First-principles data

r2SCAN+rVV10 gives ZnCs4O3 [P21/c, #14] a principal component of the electric field gradient at the zinc site of 20.2 ×10²¹ V/m², a η_Q(Zn) of 0.02, an absolute value of the nuclear quadrupole coupling constant of zinc of 59.7 MHz and a highest pure quadrupole resonance frequency of zinc of 17.9 MHz. r2SCAN+rVV10 shifted to the HSE06 gap gives AgB2F8 [C2/m, #12] a long-wavelength limit of the optical refractive index n_∞ of 1.55, a high-frequency dielectric constant of 2.42, a real refractive index (589 nm) of 1.61, a static electronic birefringence of 0.283, a birefringence Δn at 589 nm of 0.375 and an Abbe no. of 9.9. r2SCAN+rVV10 gives NaLaTeS [R-3m] an effective mass of electrons of 1.50 m_0. r2SCAN meta-GGA predicts that Fe2MnLa2 [C2/m, #12] has a net magnetization of 0.00 μB per atom.